Calculated properties

Within r2SCAN, CsPt2CuSi (I-4m2) is found to have an energy of formation of -0.12 eV/atom.
Hf13Mo3N16 (R3m) was studied in r2SCAN, where its energy of formation equals -1.62 eV/atom.